At the Hartree-Fock level, lead incorporated on the lithium sublattice in alpha-LiMgN (F-43m) (site fraction 1/16) (remark: doubtful) shows a total magnetization of the cell of 0.000 μ_B and a highest spin magnetic moment among all atomic sites of 0.000 μ_B.

According to LDA, antimony incorporated on the sulfur sublattice (site 3 of 5) in monoclinic Pb3Zn2S5 (Cm) (site fraction 1/15) (remark: doubtful) has a total magnetization of the cell of 0.267 μ_B and a highest spin magnetic moment among all atomic sites of 0.041 μ_B.

At the PBEsol level, Sn substituting for Bi (3-fold site) in CaBi2TiO6 (R3) (1 in 6) shows a total magnetization of the cell of 1 μ_B and a highest spin magnetic moment among all atomic sites of 0.307 μ_B.

According to r2SCAN, a neutral titanium-on-indium antisite in tetragonal Ti3Au2In (P4/mmm) (24-atom supercell) (remark: doubtful) has a total magnetization of the cell of 15.09 μ_B.

According to PBEsol, nitrogen incorporated on the oxygen sublattice (3-fold site) in rhombohedral InMn2GaO6 (R3) (site fraction 1/24) has a total magnetization of the cell of 31 μ_B and a highest spin magnetic moment among all atomic sites of 3.766 μ_B.

According to HSEsol, In substituting for Cd (site 4 of 5) in Cd5ZnSTe5 (P3m1) (1 in 15) (remark: doubtful) has a total magnetization of the cell of 0.500 μ_B and a highest spin magnetic moment among all atomic sites of 0.157 μ_B.

According to r2SCAN, a neutral vacant fluorine site in trigonal RbLiPdF6 (P312) (27-atom supercell) has a total magnetization of the cell of 1 μ_B and a highest spin magnetic moment among all atomic sites of 0.578 μ_B.

According to HSE06, P substituting for Se (next to 1 Ga and 3 V) in V3CoGaSe8 (R3m) (1 in 16) has a total magnetization of the cell of 9 μ_B and a highest spin magnetic moment among all atomic sites of 1.665 μ_B.

At the PBEsol level, As substituting for S (site 7 of 7) in MgZn6S7 (R3m) (1 in 21) shows a total magnetization of the cell of 1 μ_B and a highest spin magnetic moment among all atomic sites of 0.325 μ_B.

According to LDA, carbon incorporated on the nitrogen sublattice (next to 4 Al) in orthorhombic ScAl3N4 (Amm2) (site fraction 1/32) has a total magnetization of the cell of 1 μ_B and a highest spin magnetic moment among all atomic sites of 0.571 μ_B.

According to r2SCAN, molybdenum incorporated on the zinc sublattice in LN-type ZnTiO3 (site fraction 1/8) has a total magnetization of the cell of 2 μ_B.

At the r2SCAN+D3(BJ)-ATM level, a neutral Ti-on-W antisite in K2TiWN4 (I-4) (40-atom cell) shows a total magnetization of the cell of 2 μ_B and a highest spin magnetic moment among all atomic sites of 0.277 μ_B.

At the MS0 level, gold incorporated on the germanium sublattice in β-Ge3N4 (site fraction 1/18) shows a total magnetization of the cell of 1 μ_B and a highest spin magnetic moment among all atomic sites of 0.318 μ_B.

At the r2SCAN level, tin incorporated on the bismuth sublattice in tetragonal Ca4BiTe2I (I4/mmm) (site fraction 1/4) shows a total magnetization of the cell of 1 μ_B and a highest spin magnetic moment among all atomic sites of 0.367 μ_B.

At the HISS level, aluminum incorporated on the manganese sublattice (4-fold site) in tetragonal CuMn5S8 (I-4m2) (site fraction 1/10) shows a total magnetization of the cell of 18 μ_B and a highest spin magnetic moment among all atomic sites of 4.148 μ_B.

According to r2SCAN+rVV10, iron incorporated on the tungsten sublattice (4-fold site) in monoclinic La2W3O12 (C2/c) (site fraction 1/6) has a total magnetization of the cell of 2 μ_B and a highest spin magnetic moment among all atomic sites of 1.324 μ_B.

At the PBEsol+U level, cadmium incorporated on the lanthanum sublattice in delafossite LaCuO2 (site fraction 1/8) shows a total magnetization of the cell of 1 μ_B and a highest spin magnetic moment among all atomic sites of 0.078 μ_B.

According to PBEsol+U, gadolinium incorporated on the hafnium sublattice in tetragonal HfO2 (P4_2/nmc) (site fraction 1/8) has a total magnetization of the cell of 6 μ_B and a highest spin magnetic moment among all atomic sites of 6.834 μ_B.

According to rVV10, a neutral vacant lanthanum site in rhombohedral LaF2I (R-3m) (32-atom supercell) has a total magnetization of the cell of 1 μ_B and a highest spin magnetic moment among all atomic sites of 0.218 μ_B.

At the TM level, antimony incorporated on the titanium sublattice in trigonal Hf4TiS10 (P-3m1) (site fraction 1/4) (remark: doubtful: the moment doesn't fit the electron count, so bands are partly filled on this k-mesh) shows a total magnetization of the cell of 0.778 μ_B and a highest spin magnetic moment among all atomic sites of 0.114 μ_B.

At the optB86b-vdW level, barium incorporated on the yttrium sublattice in 3R delafossite YCuO2 (site fraction 1/7) shows a total magnetization of the cell of 0.953 μ_B and a highest spin magnetic moment among all atomic sites of 0.093 μ_B.

At the r2SCAN+D3(BJ)-ATM level, a neutral vacant gold site (2-fold site) in monoclinic ScAuOSe (P2_1) (32-atom supercell) (remark: doubtful) shows a total magnetization of the cell of 0.333 μ_B and a highest spin magnetic moment among all atomic sites of 0.087 μ_B.

At the r2SCAN level, bismuth incorporated on the tellurium sublattice in monoclinic Cd3SSeTe (Cc) (site fraction 1/6) (remark: doubtful) shows a total magnetization of the cell of 0.333 μ_B and a highest spin magnetic moment among all atomic sites of 0.102 μ_B.

According to LDA, a neutral antimony-on-gallium antisite (site 2 of 3) in monoclinic In2Ga3AsSb4 (Cm) (30-atom supercell) (remark: doubtful) has a total magnetization of the cell of 0.233 μ_B and a highest spin magnetic moment among all atomic sites of 0.019 μ_B.

According to r2SCAN+D3(BJ), zinc incorporated on the germanium sublattice in orthorhombic CuGeO3 (Pmma) (site fraction 1/8) (remark: not the ground state) has a total magnetization of the cell of 6 μ_B and a highest spin magnetic moment among all atomic sites of 0.684 μ_B.

At the r2SCAN level, a neutral sulfur-on-silver antisite in trigonal YAgS2 (P3m1) (36-atom supercell) (remark: doubtful: a label or description may not fit the structure that was computed) shows a total magnetization of the cell of 0.981 μ_B and a highest spin magnetic moment among all atomic sites of 0.152 μ_B.

At the PBEsol level, Gd substituting for Lu in fergusonite LuNbO4 (C2/c) (1 in 4) shows a total magnetization of the cell of 7 μ_B and a highest spin magnetic moment among all atomic sites of 6.800 μ_B.

According to r2SCAN+rVV10, tantalum incorporated on the molybdenum sublattice (site 2 of 2) in rhombohedral Ca3MoO6 (R-3) (site fraction 1/4) has a total magnetization of the cell of 1 μ_B and a highest spin magnetic moment among all atomic sites of 0.126 μ_B.

At the LDA level, chlorine incorporated on the oxygen sublattice (site 3 of 4) in orthorhombic Ca3Mn2O7 (Cmc2_1) (site fraction 1/28) (remark: not the ground state) shows a total magnetization of the cell of 25 μ_B and a highest spin magnetic moment among all atomic sites of 3.034 μ_B.

According to r2SCAN, a neutral F vacancy (site 3 of 3) in RbBeF3 (P212121) (40-atom cell) has a total magnetization of the cell of 1 μ_B and a highest spin magnetic moment among all atomic sites of 0.063 μ_B.

According to PBEsol, gallium incorporated on the chromium sublattice in rock-salt CrN (Fm-3m) (site fraction 1/16) (remark: not the ground state; doubtful) has a total magnetization of the cell of 29.38 μ_B.

According to MS-B86bl, a neutral vanadium interstitial in trigonal SrHfV2O8 (P-3m1) (36-atom supercell) has a total magnetization of the cell of 5.001 μ_B and a highest spin magnetic moment among all atomic sites of 1.982 μ_B.